Calculated properties

Calculations on interstitial Ar in TiSi$_2$ (Fddd) (Ar on the Si site with that Si pushed off-site, p(Ar) = 1 bar, provided no compound forms) with RPBE on rescaled r2SCAN geometries (remark: not checked against measurements; the small cell strains the interstitial, raising its energy) yield a log10 of the argon solubility (atoms per host atom) at 100 °C of -125.2, a log10 of the argon solubility (atoms per host atom) at 400 °C of -72.4 and a log10 of the argon solubility (atoms per host atom) at 800 °C of -47.9.
With r²SCAN, we obtain for interstitial Ar in Ti (P6$_3$/mmc) (at 1 bar Ar, assuming no compound formation) (remark: not checked against measurements) a log10 of the argon solubility (atoms per host atom) at 100 °C of -90.0, a log10 of the argon solubility (atoms per host atom) at 400 °C of -53.0 and a log10 of the argon solubility (atoms per host atom) at 800 °C of -35.8.